Task: estimate the rVV10 result for P4Te3 in R-3m (remark: doubtful).
Answer: density of states within about 0.2 eV of the Fermi level 0.123 states/eV per atom

Q: What does r2SCAN give for W2Mo2Ru3Rh in Pm (under uniaxial strain of -2.4% in the [100] direction)?
A: The density of states within about 0.2 eV of the Fermi level is 0.758 states/eV per atom, the energy relative to the unstrained cell is 8.838 meV/atom and the uniaxial stress, positive in tension is -7.638 GPa.

Q: What does PBEsol give for Bi3Sb2Te5 in R-3m (under uniaxial strain of +1% in the [0001] direction)?
A: The density of states within about 0.2 eV of the Fermi level is 0.569 states/eV per atom, the energy relative to the unstrained cell is 0.360 meV/atom and the uniaxial stress, positive in tension is 0.232 GPa.

Task: estimate the PBEsol result for PtTi in Pm-3m (using the NiTi cell parameters).
Answer: density of states within about 0.2 eV of the Fermi level 1.248 states/eV per atom, mean Fermi velocity 4.565 10⁵ m/s, elastic constant C11 322.5 GPa, elastic constant C12 445.1 GPa and elastic constant C44 116.9 GPa

Task: estimate the PBE result for delafossite PtCoO2 (-2.25% biaxial strain in (0001), no Poisson relaxation) (remark: doubtful).
Answer: density of states within about 0.2 eV of the Fermi level 0.203 states/eV per atom and energy relative to the unstrained cell 17.94 meV/atom

Task: estimate the PBEsol result for PdNi6Al in P4/mmm (+1.6% biaxial strain in (001), no Poisson relaxation).
Answer: density of states within about 0.2 eV of the Fermi level 1.326 states/eV per atom, spin polarisation near the Fermi level -60.19 %, largest spin moment on one atom 0.539 μB, energy relative to the unstrained cell 7.322 meV/atom and mean in-plane stress, positive in tension 6.823 GPa

Task: estimate the vdW-DF result for LaSbN2I2 in Pmm2 (external pressure of 2 GPa) (remark: doubtful).
Answer: density of states within about 0.2 eV of the Fermi level 0.449 states/eV per atom

Task: estimate the PBEsol result for Ag3Cu3Sn2 in Pm (under uniaxial strain of +1% in the [100] direction) (remark: doubtful: the k-mesh, or the interpolation on it, may be too coarse).
Answer: density of states within about 0.2 eV of the Fermi level 0.257 states/eV per atom

Q: What does r2SCAN give for Ti3Nb2Ru5 in P2/m (under uniaxial strain of -0.8% in the [100] direction)?
A: The density of states within about 0.2 eV of the Fermi level is 0.618 states/eV per atom, the energy relative to the unstrained cell is 0.912 meV/atom and the uniaxial stress, positive in tension is -2.247 GPa.

Q: What does PBE give for Si3Ge2Sn in P3m1 (+2.4% biaxial strain in the (10-10) plane)?
A: The density of states within about 0.2 eV of the Fermi level is 0.100 states/eV per atom, the energy relative to the unstrained cell is 11.31 meV/atom and the mean in-plane stress, positive in tension is 2.986 GPa.

Q: What does revPBE give for TaWC in P3m1 (using the HfWC cell parameters)?
A: The density of states within about 0.2 eV of the Fermi level is 0.362 states/eV per atom and the mean Fermi velocity is 6.542 10⁵ m/s.

Task: estimate the PBE result for MnSnSe3 in R3 (under uniaxial strain of +1% in the [0001] direction).
Answer: density of states within about 0.2 eV of the Fermi level 0.413 states/eV per atom, spin polarisation near the Fermi level 10.58 %, largest spin moment on one atom 4.020 μB, energy relative to the unstrained cell 0.254 meV/atom and uniaxial stress, positive in tension 0.380 GPa

Q: What does PW91 give for PdCuSn8 in C222 (+2.4% strain along the [100] axis, no transverse cell relaxation)?
A: The density of states within about 0.2 eV of the Fermi level is 0.429 states/eV per atom.

Q: What does LDA give for Ta3NbC4 in Pmmm (remark: doubtful)?
A: The density of states within about 0.2 eV of the Fermi level is 0.304 states/eV per atom.

Q: What does r2SCAN give for B2 CoFe in Pm-3m (external pressure of 10 GPa)?
A: The density of states within about 0.2 eV of the Fermi level is 0.383 states/eV per atom, the mean Fermi velocity is 6.215 10⁵ m/s, the spin polarisation near the Fermi level is -32.33 % and the largest spin moment on one atom is 2.973 μB.
When CoFe (Pm-3m) at ambient pressure is measured, the ordered moment is 2.9 μB (for Fe).

Q: What does WC give for InNbS4 in R-3m?
A: The density of states within about 0.2 eV of the Fermi level is 0.471 states/eV per atom.